Computed values

Within rVV10, a 2D sheet of rhombohedral NiSSe (R-3m) (1L nanosheet) is found to have a N(E) within ~0.2 eV of E_F of 0.483 states/eV per atom.
Within rev-vdW-DF2, rhombohedral Al4Co2Ir (R-3m) is found to have a N(E) within ~0.2 eV of E_F of 0.599 states/eV per atom.
Within PBEsol, the (110) surface plane of tetragonal BaCaZn (P4/mmm) (5.5 Å thin film) (remark: doubtful) is found to have a N(E) within ~0.2 eV of E_F of 1.117 states/eV per atom.
The (110) surface plane of orthorhombic CoSn4 (Ccce) (10.9 Å thin film) was studied in PBEsol, where its N(E) within ~0.2 eV of E_F equals 0.519 states/eV per atom.